Calculated properties

According to HSE06 hybrid DFT, Ca2CoPt3 [C2/m, no. 12] has a volume per atom of 18.3 Å³/atom. At the GFN1-xTB (tight binding) level, In2Ga2BN5 [I-4m2, no. 119] shows a volume per atom of 12.6 Å³/atom. According to HISS, HfZr3Pt2 [P4mm, no. 99] has a DOS near E_F (about ±0.2 eV) of 0.400 states/eV per atom. According to HSE06 hybrid DFT, AgP3O6 [P2/m, no. 10] has a m_e* of 1.09 mₑ. At the DFT (PBEsol) level, Sr2N2F [C2/c, no. 15] (remark: doubtful: two programs disagree under PBEsol) shows a volume per atom of 17.4 Å³/atom. At the DFT-LDA level, LaBr2I [R-3m] (remark: without LO-TO splitting) shows an ω_max(Γ) of 183 1/cm. At the DFT (PBEsol) level, ZnZr3 [Cmcm] shows a volumetric mass density of 7.046 g/cm³, a mean nearest-neighbour distance of 2.857 Å, an a-axis lattice constant of 6.557 Å, a b lattice parameter of 9.826 Å, a unit-cell parameter c of 4.961 Å and an average distance from the Zn site to its 12 nearest neighbors of 3.071 Å. According to optB88-vdW, RbNbS3 [Amm2] (remark: doubtful: the gap is so narrow that the bands may be crossed or inverted) has a computed lowest direct band-gap energy E_dir of 1.041 eV. According to mBEEF, MnPd5 [Cmmm] has a volume per atom of 14.7 Å³/atom. According to r2SCAN+D4, Ag2AlGaS3Te [P1, no. 1] (remark: doubtful) has a hole eff. mass (directional harmonic avg.) of 0.477 mₑ. According to HSE06 hybrid DFT, Zn2Sc6O [Fm-3m] (on the lattice of Mg2Sc6O) has a lowest optical-branch frequency at the BZ center (negative for an imaginary mode) of -60.26 1/cm. According to r2SCAN+D3(BJ)-ATM, La3BiO6 [R-3, no. 148] has a formation energy from the elements of -3.08 eV atom⁻¹.